First-principles data

rhombohedral InGaZnO4 [R3m, #160], neutral O vacancy (V_O) (next to 1 Ga and 3 In), 28-atom cell / WC / calculated HOMO-LUMO gap 0.351 eV
rhombohedral Sb2Se2Te [R-3m, #166], neutral Te-on-Se antisite (Te_Se), 35-atom cell / PBE+D3(BJ) / calculated HOMO-LUMO gap 0.088 eV
trigonal Ga4Al2As5Sb [P3m1, #156], Si-on-As substitution (Si_As) (site 2 of 5), 1 in 15 / WC / calculated HOMO-LUMO gap 0.000 eV
triclinic InGa2As3 [P1, #1] / rev-vdW-DF2 / calculated HOMO-LUMO gap 0.077 eV
Mo2SSe3 [P3m1], neutral Mo vacancy (next to 3 S and 3 Se), 24-atom cell / PBE+rVV10L / calculated HOMO-LUMO gap 0.000 eV
orthorhombic HInO2 [Pmn21, #31], neutral In vacancy (V_In), 32-atom cell / HSE06+D3(BJ) / calculated HOMO-LUMO gap 1.651 eV / cell spin magnetic moment 3 μB / maximum site-projected spin moment 0.630 μB
orthorhombic GaAlPSb [I212121, #24], Ge-on-P substitution (Ge_P), 25% Ge / r2SCAN+D3(BJ) / calculated HOMO-LUMO gap 0.000 eV
monoclinic Hg3Zn5Se8 [Pm, #6], As-on-Se substitution (As_Se) (site 5 of 8), 6.25% As / PW91 / calculated HOMO-LUMO gap 0.000 eV
monoclinic InGa2Al3As6 [Pm, #6], Pb-on-Ga substitution (Pb_Ga) (site 1 of 2), 1 in 4 / DFT-PBEsol / calculated HOMO-LUMO gap 0.000 eV
SbTe [P-3m1], Cl substituting for Te (site 3 of 3), 1 in 18 / PBE+D3(BJ) (remark: doubtful) / calculated HOMO-LUMO gap 0.000 eV
rutile-type CoF2, neutral F self-interstitial (F_i), 24-atom cell / DFT-PBEsol / calculated HOMO-LUMO gap 0.000 eV
3R-CuInO2, F-on-O substitution (F_O), 1 in 14 / DFT-PBEsol / calculated HOMO-LUMO gap 0.000 eV
Si5Ge4Sn [Imm2] / GFN1-xTB (tight binding) / calculated HOMO-LUMO gap 0.044 eV
monoclinic SnGe3C4 [Pm, #6], Li-on-Ge substitution (Li_Ge) (site 1 of 3), 1 in 12 / PBE+D3(BJ) / calculated HOMO-LUMO gap 0.000 eV
orthorhombic SiGe [Imm2, #44], under -1% of biaxial strain in the (001) plane ({10-10} on the underlying hexagonal axes) / DFT-PBEsol / calculated HOMO-LUMO gap 0.000 eV
Zn2Mn3O8 [P63mc], neutral O vacancy (next to 3 Mn), 26-atom cell / PBEsol+U / calculated HOMO-LUMO gap 0.000 eV